DFT results

amorphous InGaZnO4 (cooled at 270 K/ps), O atom (bonded to 3 In; 2.89 Å from the defect) at an O vacancy holding one H (charge +1; as H on metal; the missing O was bonded to 2 In and 2 Zn; nearest metals Zn at 1.7 Å, Zn at 2.0 Å, In at 2.1 Å, In at 3.0 Å and In at 3.5 Å) / HSE06 on r2SCAN geometries (remark: such values missed their lab check; a learned potential made the glass) / ¹⁷O NMR quadrupolar coupling parameter C_Q: 7.00 MHz